Calculated properties

Within r2SCAN+rVV10, a Cl atom (in Cl4W; bonded to W, and to Mo of the surface) of reacted WCl5 (split into Cl4W (on Mo and O) and Cl (on Mo)) on Mo(110), with half a layer of O in threefold hollows (2×1) (coverage 0.89 per nm²) (remark: other products may be lower) is found to have a d(Cl–W) of 2.39 angstrom, a r(Cl_ads–Mo_surf) of 2.62 angstrom and a z coordinate relative to the highest non-hydrogen atom of the slab without adsorbate of 1.5 angstrom.